Calculated properties

zinc-blende GaAs (F-43m), Te on As's site next to a vacancy of As
functional: DFT-r2SCAN
remark: the host may rearrange around Te_As–v_As(0); Te_As–v_As can rearrange into a lower defect
metastable (0/+) CTL above the VBM: 0.19 eV

beta-gallium sesquioxide (C2/m), (C(O)–V(O)) defect complex
functional: DFT-HSE06
metastable (2+/3+) CTL above the VBM: 1.14 eV
metastable (2+/3+) CTL below the CBM: 3.04 eV
metastable (+/2+) CTL above the VBM: 2.97 eV
metastable (+/2+) CTL below the CBM: 1.22 eV
metastable (0/+) CTL above the VBM: 2.61 eV
metastable (0/+) CTL below the CBM: 1.57 eV